Simulation summary

optB88-vdW predicts that Nb3AsP2 [Cc] has an energy relative to the C2 order of 1.549 meV/atom.

r²SCAN+rVV10 predicts that InScSi2O7 [C2/m] (remark: doubtful: it includes the strain energy of another functional's geometry) has an energy relative to the C2 order of -1.612 meV/atom.